DFT results

crystal & space group & method & Zn-site bond length averaged over the 4 nearest neighbours [angstrom] \\
\hline
monoclinic BaSr$_2$Zn$_3$O$_6$ & C2, No. 5 & hybrid DFT (HSE06) & 1.974 \\